Calculated properties

| crystal | symmetry | system | functional | remark | result |
|---|---|---|---|---|---|
| Sc4Ir7Si6 | Im-3m | r2SCAN structure | hybrid DFT (HSE06) | - | vF (Fermi-surface average) 4.16 ×10⁵ m/s |
| aqueous conversion of [TiF5(H2O)]²⁻ (octahedral, doublet) to [TiF5]²⁻ (trigonal bipyramidal, doublet) | - | any H2O consumed or released counted as liquid water | PBE0-D3(BJ)/SMD//B3LYP-D4 with no outer waters | not checked against measurements | change in standard Gibbs free energy at 25 °C -0.4 kJ mol⁻¹ |
| MgAl2O4 spinel | Fd-3m | interstitial As | r²SCAN with HSE06 band edges | a lower state may be missing | highest stable charge state 5 e |
| wurtzite GaN with Y on 33.3% of the cation sites | - | (0001) film at -3% biaxial strain, one quasi-random Ga32Y16N48 cell, single domain | DFT-PBEsol | not checked against measurements | C11 226 GPa; C12 125 GPa; C13 121 GPa; C33 252 GPa; C44 39 GPa |
| second intermediate (INT2) in Si-N bond cleavage by OH⁻(aq) in silicon nitride represented by the cluster Si(NHSiH3)2(NH2)-NHSiH3 | - | 3 further explicit waters, etchant at 1 mol/L, associative path; at this point: adduct | B3LYP-D4/C-PCM | - | internuclear distance of the scissile Si–N bond to the leaving group 2.142 Å; internuclear separation R(Si–O) of the new bond 1.746 Å; bond angle between the newly attached and departing groups 177 degrees |
| free pair of neutral iron and rubidium atoms | - | state: lowest found, energy reference: free atoms | scalar-relativistic LDA | not checked against measurements | V(r = 2 Å) 0.112 eV; V(r = 2.2 Å) -0.595 eV; V(r = 2.4 Å) -0.985 eV; V(r = 2.6 Å) -1.204 eV |
| hybrid organosilica glass (SiCOH) with CH2 substituted for one in four bridging oxygens (simulation cell Si32C16O48H32) | - | one CH4 molecule, saddle point at one simulation cell's bottleneck, Si10C3O7 ring, centered 1.65 Å from the closest atom of the pristine glass, closest contact H···H = 1.86 Å | r²SCAN+rVV10 | the glass is a bond-switching model | 13th highest harmonic normal-mode frequency of the gas species with the glass network fixed 240 cm⁻¹; 14th highest harmonic normal-mode frequency of the gas species with the glass network fixed 200 cm⁻¹ |
| CH3C(CH)CH3 on Mo(110) | - | - | r²SCAN+rVV10//rev-vdW-DF2 | the same calculation in rev-vdW-DF2 missed its lab check | formation energy referenced to gas-phase CH4 and H2 2.26 eV |
| breaking of the Hf-O bond by HF(aq) in hafnium silicate modeled as the cluster Hf(OH)3-OSi(OH)3 | - | 3 extra explicit H2O, [etchant] = 1 M, incoming ligand coordinates to the metal first | ωB97M-V/SMD//B3LYP-D4 | this method missed its lab check; includes the metal's uptake of water; the metal may hold too few waters; forms with a further bridge, which can be much lower, were left out | relative electronic energy of the pre-reactive complex (separated reactants set to zero) -140.3 kJ mol⁻¹; Eel(TS1, Hf-F formation) − Eel(separated reactants) -98.3 kJ mol⁻¹; ΔEel(INT1, bond intact, new non-aqua ligand on the metal) vs. separated reactants -178.9 kJ mol⁻¹; second-step (2 H transfers) transition-state electronic energy relative to the reactants at infinite separation -121.5 kJ mol⁻¹; electronic energy change from separated reactants to the second intermediate, in which the metal has gained a ligand other than water and the bond is still intact -140.1 kJ mol⁻¹; electronic energy of the hafnium–oxygen bond cleavage transition state (TS3) referenced to the infinitely separated reactants -109.4 kJ mol⁻¹ |
| gas-phase DEA reaction NHF + e⁻ → NF⁻ + H | - | - | PBE0-D3(BJ)//ωB97X-D3(BJ) | not checked against measurements | Eth (thermochemical, 0 K) 2.99 eV |
| α-cristobalite SiO2(101) with 4.9 single silanols per nm² | - | C atom (in C2H6Al; bonded to 3 H and Al; one of 2 alike) of the adsorbed product of the step O-SiMe3* + Al2Me6 → O-Al2Me5* + SiMe4 (earlier: SiMe3(NMe2) binds at O-H and loses NMe2 as HNMe2), coverage 0.61 per nm² | PBEsol ΔSCF on r²SCAN+rVV10 geometries | not checked against measurements; the product may have lower forms | core-level C 1s binding-energy shift (relative to C bonded to 3 H and Al in gaseous Al2Me6) -0.30 eV |
| Ru(cyclo[C(C(CH3)2)CHCHC(CH3)CHCH])(chd) adsorbed on Ru(0001) | - | chd: 1,3-cyclohexadiene | optB88-vdW//rev-vdW-DF2 | the same calculation in rev-vdW-DF2 missed its lab check; a bond is so stretched that an adsorbate may be little more than its pieces; some starts fell apart, so it may be short-lived | ΔEf (vs. Ru(s), CH4(g), H2(g)) 12.46 eV |